CoCuSn<sub>2</sub> (#164)
functional: DFT-PBE
density of states within about 0.2 eV of the Fermi level: 0.635 states/eV per atom
mean Fermi velocity: 5.493 10⁵ m/s

(100)-oriented LaCu<sub>2</sub>Ge<sub>2</sub> surface (#139), 4.2 Å slab
functional: rev-vdW-DF2
remark: doubtful
density of states within about 0.2 eV of the Fermi level: 0.362 states/eV per atom

B2 AgCd
functional: DFT-PBEsol
density of states within about 0.2 eV of the Fermi level: 0.246 states/eV per atom
mean Fermi velocity: 15.60 10⁵ m/s

(001)-oriented Mo surface, 6.3 Å slab
functional: DFT (r2SCAN)
density of states within about 0.2 eV of the Fermi level: 1.292 states/eV per atom

RuNiSi<sub>2</sub>, (110)-oriented film, thickness ≈ 8 Å, Ir substituted for the outermost Ru
functional: DFT-PBEsol
density of states within about 0.2 eV of the Fermi level: 0.492 states/eV per atom

(100)-oriented NbMo surface (#65), 12.9 Å slab
functional: DFT-PBE
remark: doubtful
density of states within about 0.2 eV of the Fermi level: 1.000 states/eV per atom

(101)-oriented CuO surface (#131), 10.3 Å slab
functional: DFT (LDA)
density of states within about 0.2 eV of the Fermi level: 0.618 states/eV per atom

IrAl3 (Pm-3m), (111) surface, 8.9 Å film
functional: DFT (r2SCAN)
remark: doubtful: the k-mesh, or the interpolation on it, may be too coarse
density of states within about 0.2 eV of the Fermi level: 0.283 states/eV per atom

TiSi (Cmmm), (100) surface, 7.2 Å film
functional: DFT (LDA)
density of states within about 0.2 eV of the Fermi level: 0.696 states/eV per atom

Cu3Sn (P63/mmc)
functional: revPBE+D3(BJ)
density of states within about 0.2 eV of the Fermi level: 0.248 states/eV per atom

(100)-oriented ordered W<sub>0.5</sub>Mo<sub>0.5</sub> surface (#12), 13.3 Å slab
functional: DFT-PBEsol
density of states within about 0.2 eV of the Fermi level: 0.695 states/eV per atom

(001)-oriented rock-salt TaC surface (#225), 11.1 Å slab
functional: MS2
density of states within about 0.2 eV of the Fermi level: 0.314 states/eV per atom

CrB<sub>4</sub> (#71)
functional: DFT (LDA)
density of states within about 0.2 eV of the Fermi level: 0.104 states/eV per atom

(10-10)-oriented Pt<sub>2</sub>Al<sub>3</sub> surface (#164), 3.6 Å slab
functional: DFT (LDA)
density of states within about 0.2 eV of the Fermi level: 0.605 states/eV per atom

VNbN2 (Cmc21)
functional: DFT (LDA)
density of states within about 0.2 eV of the Fermi level: 0.159 states/eV per atom

(11-20)-oriented CrMnTe<sub>2</sub> surface (#164), 8.2 Å slab
functional: DFT (LDA)
density of states within about 0.2 eV of the Fermi level: 0.551 states/eV per atom
spin polarisation near the Fermi level: -0.53 %
largest spin moment on one atom: 4.220 μB

(010)-oriented ordered Hf<sub>0.5</sub>Ti<sub>0.5</sub>Si surface (#11), 3.7 Å slab
functional: optB88-vdW
density of states within about 0.2 eV of the Fermi level: 0.719 states/eV per atom

lautite (CuAsS), (010) surface plane, 7.7 Å slab
functional: DFT-PBE
density of states within about 0.2 eV of the Fermi level: 0.320 states/eV per atom

C49 HfSi2 (Cmcm), (001) surface, 9.1 Å film
functional: DFT-PBEsol
density of states within about 0.2 eV of the Fermi level: 0.339 states/eV per atom

(110)-oriented LiIn surface (#221), 18.9 Å slab
functional: DFT-PBEsol
density of states within about 0.2 eV of the Fermi level: 0.325 states/eV per atom

dhcp K (P63/mmc), (10-10) surface, 16.3 Å film
functional: DFT-PBEsol
density of states within about 0.2 eV of the Fermi level: 0.813 states/eV per atom

CuSe (#59), ultrathin sheet, 2-layer stack
functional: PBE+D3(BJ)
density of states within about 0.2 eV of the Fermi level: 0.424 states/eV per atom

HfZrSe<sub>3</sub>Te (#6)
functional: PBE+D3(BJ)
remark: doubtful
density of states within about 0.2 eV of the Fermi level: 0.143 states/eV per atom

Ti<sub>2</sub>Ag (#139)
functional: DFT-PBE
density of states within about 0.2 eV of the Fermi level: 0.688 states/eV per atom
mean Fermi velocity: 3.391 10⁵ m/s

AuInSn<sub>2</sub>, (110)-oriented film, film thickness ~7 Å, plane indexed on the ordered lattice
functional: DFT-PBEsol
remark: doubtful
density of states within about 0.2 eV of the Fermi level: 0.514 states/eV per atom

ReSSe (R3m)
functional: PBE+D3(BJ)
density of states within about 0.2 eV of the Fermi level: 0.687 states/eV per atom
mean Fermi velocity: 3.537 10⁵ m/s

CuSn3O4 (Pmm2), sheet, 3 layers
functional: PBE+D3(BJ)
density of states within about 0.2 eV of the Fermi level: 0.208 states/eV per atom

4H-Ag (P63/mmc), (0001) surface, 16.3 Å film
functional: revPBE
density of states within about 0.2 eV of the Fermi level: 0.286 states/eV per atom

NiMoP<sub>2</sub> (#194)
functional: DFT-PBE
density of states within about 0.2 eV of the Fermi level: 0.309 states/eV per atom

(11-20)-oriented CoAl<sub>2</sub> surface (#164), 6.9 Å slab
functional: BLYP
density of states within about 0.2 eV of the Fermi level: 0.815 states/eV per atom
spin polarisation near the Fermi level: -30.80 %
largest spin moment on one atom: 1.177 μB

(0001)-oriented MoAlSi surface (#153), 4.4 Å slab
functional: DFT (LDA)
remark: doubtful
density of states within about 0.2 eV of the Fermi level: 0.309 states/eV per atom

V<sub>2</sub>W<sub>3</sub> (#12)
functional: DFT-PBEsol
density of states within about 0.2 eV of the Fermi level: 0.644 states/eV per atom